DFT results

Q: What does MACE-MPA-0 (machine-learned potential) give for HfW2VO8 [P2/m, No. 10] (remark: without LO-TO splitting)?
A: The highest phonon wavenumber at q = 0 (without LO–TO splitting) is 678 1/cm.